Computed values

Compound & Symmetry & System & Method & Bader charge of the W atom (defect charge -4) [e] \\
\hline
HfZrO4 & P-1 & W on Hf's site, an ordered alloy & r2SCAN meta-GGA & 1.10 \\